formula; symmetry; case; functional; remark; highest zone-center phonon [cm-1]
LiSr2AgP2; P-6m2; -; MACE-MPA-0 (machine-learned potential); without LO-TO splitting; 340
LaYO3; No. 164; under an applied pressure of 5 GPa; r2SCAN; without LO-TO splitting; 566
Li2HgGeS2Te2; No. 42; -; WC; without LO-TO splitting; 476
In2SeS; Pmn21; -; PBEsol; "doubtful: it relaxed to a cell whose proportions differ from the given one's by over 8%; without LO-TO splitting"; 296